At the r²SCAN level, the (010) surface of TiAl (Pmma) (17.4 Å film) shows a mean nearest-neighbor separation of 2.777 Å, a height difference between the highest and lowest nuclei in the film of 15.50 Å and a smallest interatomic separation of 2.732 Å.